Q: What does r2SCAN+rVV10 give for the reaction Sr-O + H2 → Sr-H + H-O of one molecule with one Sr-O bond in SrTiO3 in the amorphous state (at one 2.36 Å bond picked as typical, with the attacked Sr bonded to 8 O, and the leaving O to 1 Ti and 3 Sr at angles of 102°, 110° and 118° to the bond, with the molecule beside it, before it reacts) (remark: a learned potential made the glass)?
A: The Sr···O separation of the attacked centre and the leaving atom is 2.36 angstrom, the Sr–H distance (attacked atom to the molecule's attacking atom) is 2.89 angstrom, the H–H separation between the attacking and transferring atoms of the molecule is 0.76 angstrom and the d(O_leaving–H_transferred) is 3.35 angstrom.